DFT results

Hg$_4$Se$_3$Te in P3m1 by PET-MAD-S 1.6 (machine-learned potential) (remark: without LO-TO splitting) → top zone-centre optical mode 174 cm^-1
W$_5$Mo$_4$ in I4/mmm by r²SCAN+SOC → theoretical band gap 0.00 eV
TlAlNAs in R3m by HISS → theoretical band gap 0.00 eV
Sc$_3$Zn in I4/mmm by r2SCAN meta-GGA → basal-plane ρλ 15.79 10⁻¹⁶ Ω m², ρλ along the c-axis 11.27 10⁻¹⁶ Ω m²